Simulation summary

At the r2SCANh level, Ca6N3IF2 (P-3m1, no. 164) shows a formation energy of -1.94 eV per atom.
According to r²SCAN, yttrium gold chloride (YAuCl6) (C2, no. 5) has a magnetic moment of 0.00 μB per atom.
According to r²SCAN, strontium calcium chromium oxide (Sr2CaCr2O5) (Immm, no. 71) has a computed least direct gap of 0.85 eV.
At the GGA-PBE level, AlB2-type HoB2 shows a shear modulus of 158 GPa and a Young's modulus of 361 GPa.
At the r²SCAN level, lutetium hafnium niobium oxide (LuHfNbO6) (P312, no. 149) shows a computed least direct gap of 4.05 eV.
According to r²SCAN, Ta3O7F (Cmm2, no. 35) has a formation energy of -3.16 eV per atom.
According to r2SCAN+rVV10, potassium platinum sulfide (K2PtS2) (Immm, no. 71) has a density of 4.74 g/cm³, an energy above competing phases of -120 meV/atom and a cohesive energy of 3.94 eV/atom.
At the r2SCAN+U level, CoB2O3F2 (Cm, no. 8) shows a volume of 9.8 Å³ per atom.